Calculated properties

Compound & Symmetry & System & Method & Remark & Result \\
\hline
Pd$_2$Si & P-62m, no. 189 & Fe$_2$P-type phase, stretched in the [0001] direction under uniaxial stress conditions & PBEsol & past the first instability in r2SCAN & true stress at 27.5% elongation 23.0 GPa; true stress at 30% elongation 24.1 GPa; true stress at 32.5% elongation 25.0 GPa; true stress at 35% elongation 25.7 GPa; true stress at 37.5% elongation 26.3 GPa; true stress at 40% elongation 26.6 GPa \\
GeS$_2$ with an amorphous structure & - & reaction S-S + NH3 → S-NH2 + H-S of one molecule with one S-S bond, typical single bond, r = 2.06 Å, attacked S (1 S, 1 Ge), leaving S (1 S, 1 Ge, 94° to the bond) & r2SCAN+rVV10 & a learned potential made the glass; includes a lasting rearrangement of the glass & zero-point vibrational energy correction to the reaction energy (isolated molecule and bare glass as reactants) 0.02 eV \\
Ru(0001) with 1 ML of H in fcc sites & - & surface Ru atom (bonded to H and 12 Ru; 2.1 Å below the adsorbate-free surface's top heavy atom; one of 3 alike) beside intact adsorbed SiH3(NMe2), adsorbed at an areal density of 0.99/nm² & r2SCAN ΔSCF on r2SCAN+rVV10 geometries & its lab check passed, but had no case like this & Ru 3d5/2 core-level binding energy relative to E$_F$ (calibrated against one experimental peak) 280.05 eV; Ru 3d5/2 BE shift from the substrate signal 0.05 eV; Ru 3d5/2 core-level shift excluding final-state screening, relative to the same line of the substrate 0.07 eV; Ru 3d5/2 XPS shift due to final-state effects, measured from the substrate's own peak -0.02 eV \\
S-for-Co substitution at the Σ9 (221)[1-10] STGB of fluorite-structured CoSi$_2$ & - & areal solute density 0.79 atoms/nm² & PBEsol & not checked against measurements; the solute's site lies off the boundary plane & segregation energy relative to the equivalent site in bulk CoSi$_2$ (negative if bound), most stable site 0.07 eV \\
gaseous AlCl2(OiPr) & - & name: dichloro(isopropoxo)aluminium & binary-encounter-Bethe (BEB) theory on Hartree-Fock orbitals with an ωB97M-V threshold & this method missed its lab check & maximum total electron-impact ionization cross section 17.3 Å² \\
the gas-phase ligand exchange V(N(CH3)2)4 + SiH2Cl2 → V(N(CH3)2)3Cl + SiH2ClN(CH3)2 & - & - & transition-state theory with Eckart tunneling on ωB97M-V//ωB97X-D3(BJ) & not checked against measurements; part of the path wasn't followed, so the barrier may be higher & common logarithm of the limiting high-pressure reaction probability per collision at 100 °C -10.2; common logarithm of the limiting high-pressure reaction probability per collision at 200 °C -9.5; common logarithm of the limiting high-pressure reaction probability per collision at 300 °C -9.0; common logarithm of the limiting high-pressure reaction probability per collision at 400 °C -8.6 \\
dissociation of adsorbed HF into F* and H* on Rh(111) at a F precoverage of 11.9 nm⁻² & - & cell cross-section 1.01 nm^2 & harmonic transition-state theory on optB88-vdW//rev-vdW-DF2 & the same calculation in rev-vdW-DF2 missed its lab check on clean surfaces' barriers; an adsorbed state may be short-lived; the barrier may be too high, as the path starts above the reactants' lowest state; a lower path, on which other bonds change too, may exist; only an estimate, as no saddle converged & log10 of the forward rate constant in s⁻¹ at 200 °C -13.4; log10 of the forward rate constant in s⁻¹ at 300 °C -8.7; log10 of the forward rate constant in s⁻¹ at 400 °C -5.4 \\
V_O near the interface of HfO$_2$/SiO$_2$ on Si$_{0.5}$Ge$_{0.5}$(001) pseudomorphically strained to Si & - & 0.3 Å into the Si0.5Ge0.5 from interface 1, the upper (001) face of Si0.5Ge0.5 against SiO2, total charge 0, reaction: Si-Si + H2O → Si-OH + H-Si & RPBE + transition-state theory with a kT/h prefactor & one path at one site in one model; not checked against measurements & lg(k$_f$/s⁻¹), ZPE-corrected, at 125 °C -23.8; lg(k$_f$/s⁻¹), ZPE-corrected, at 400 °C -8.6; log10 of the backward rate constant in s⁻¹, including ZPE correction, at 125 °C -3.9; log10 of the backward rate constant in s⁻¹, including ZPE correction, at 400 °C 3.2 \\
the reaction WOCl4* → WOCl3* + Cl* on Si-terminated tetragonal WSi2(112) precovered with 12.1 O per nm² & - & 1.24 nm² cell & r2SCAN+rVV10//rev-vdW-DF2 & the same calculation in rev-vdW-DF2 missed its lab check on clean surfaces' barriers; the surface itself rearranges; it may split as it lands; the barrier may be far too high, as the path may not begin at the reactant's lowest pose; the layer rearranges into a higher form than its reference, and a lower one may exist; may include a further rebuilding of the surface; a lower path, on which other bonds change too, may exist & forward activation barrier from the adsorbed reactant 1.31 eV \\
near-interfacial V_O center in the Al$_2$O$_3$ (amorphous)/β-Ga$_2$O$_3$(-201) stack & - & 1.4 Å into the amorphous Al2O3 from interface 1, total charge +2, reaction: H in the O vacancy + H on a nearby anion → the vacancy + H2 & HSE06 + transition-state theory with a kT/h prefactor & one path at one site in one model; not checked against measurements & lg(k$_f$/s⁻¹), ZPE-corrected, at 125 °C -1.2; lg(k$_f$/s⁻¹), ZPE-corrected, at 400 °C 4.8; log10 of the backward rate constant in s⁻¹, including ZPE correction, at 125 °C 6.4; log10 of the backward rate constant in s⁻¹, including ZPE correction, at 400 °C 9.3 \\
amorphous Ga2O3 & - & Ga atom (bonded to 4 O; 3.89 Å from the defect) at interstitial H (charge -1; as H on metal; nearest metals Ga at 1.5 Å, Ga at 2.5 Å, Ga at 2.8 Å, Ga at 3.0 Å and Ga at 3.2 Å) & r²SCAN & such values missed their lab check; a learned potential made the glass; usually not the lowest form at this charge; includes a lasting rearrangement of the glass & C_Q (e²qQ/h) of ⁷¹Ga -25.5 MHz; asymmetry η$_Q$ of the quadrupole coupling tensor 0.29 \\
Ni at the coincidence interface of Rh(111) with N-terminated TiN(111) & - & substituting on the most compressed Rh site, one solute atom per 1.00 nm², matched at 16:13 surface cells, rotated by 13.9°, TiN strained by -0.4% and -0.4% & r²SCAN & not checked against measurements; an idealized interface, with no sites tried inside the TiN & E$_{seg}$ relative to a substitutional site in bulk Rh (negative if bound) -0.35 eV \\
pristine Ta(110) surface & - & reaction SiH2Cl* → SiH2* + Cl* (further dissociation; following SiH2Cl2 → SiH2Cl* + Cl*; the grafted Si is bonded to three Ta of the surface), periodic surface cell, 1.23 nm² & r2SCAN+rVV10 & not checked against measurements; its electronic state is in doubt & energy barrier 0.42 eV \\
O_i near the a-HfO$_2$/a-In$_3$GaZn$_2$O$_8$ interface & - & at a depth of 5.1 Å in amorphous HfO$_2$ from interface 1, bonded to 3 Hf + 1 O for q = +2 and to 3 Hf for q = -2 & r²SCAN & one site in one model; includes a wider rearrangement of the stack; the defect moves or rebonds away from this site; the same calculation in HSE06 missed its lab check & spacing of the (q/q−1) and (q+1/q) charge transition levels, U_eff = ε(q/q−1) − ε(q+1/q), at q = -1 -0.18 eV \\
RhAl & Pm-3m, no. 221 & freestanding 5.05 nm thick membrane with (110) surface orientation, made, 24-layer slab & r²SCAN & - & relaxed interlayer spacing d_1,2 (layers numbered from the top) 2.109 angstrom; relaxed interlayer spacing d_2,3 (layers numbered from the top) 2.100 angstrom; relaxed interlayer spacing d_3,4 (layers numbered from the top) 2.103 angstrom \\
wurtzite ZnO & P63mc & Ag on Zn's site next to interstitial H, charge +1, spin 1/2, about Cs symmetry, nucleus: O with 3 Zn at 2.01 Å and 1 Ag at 2.17 Å, 2.17 Å from the atom with the most spin & PBEsol on HSE06 geometries & sensitive to the k-mesh & isotropic hyperfine parameter a for ¹⁷O -38.1 MHz; anisotropic part b of the ¹⁷O hyperfine interaction (A∥ = a$_{iso}$ + 2b) -29.2 MHz; oxygen-17 quadrupole coupling constant (QCC) -3.54 MHz; N↑ − N↓ in the atom's Voronoi cell 0.186 electrons \\